DFT results

Task: estimate the rev-vdW-DF2 result for the band of the bend of CH bonded to two C and Ru (the 2nd highest in wavenumber of 6 such; one mode per cell) at the reacting site after the step RuCp2 → Ru(C5H5)* + C5H5* on iridium(111) carrying a quarter monolayer of oxygen in fcc hollows, (2×2) (1.0 nm² per periodic cell) (remark: not checked against measurements; the product may have lower forms).
Answer: infrared band strength per cell for out-of-plane polarisation 0.0 km/mol

Q: What does ωB97M-V/C-PCM//B3LYP-D4 give for the aqueous cleavage of the Si-O bond of Si(OH)2F-OSi(OH)3 (a cluster model of SiO2) by acid hydrolysis with H3O⁺ (6 further explicit waters, etchant at 1 mol/L, associative path) (remark: this method missed its lab check; probably too high, as the hydronium must stay beside the bond)?
A: The Gibbs free energy of the product complex relative to the separated reactants at 25 °C is 36.6 kJ/mol.